DFT results

F diffusion along the coincidence interface of Ir(111) with Ta-terminated WC-type TaN(0001), matched at 16:13 surface cells, rotated by 13.9°, TaN strained by 2.7% and 2.7%; DFT-r2SCAN (remark: this method missed its lab check; an idealized interface; metastable, as the host can rebuild around the defect); ΔE(F_Ir–V_Ir) vs. the lowest-energy F configuration there: 1.74 eV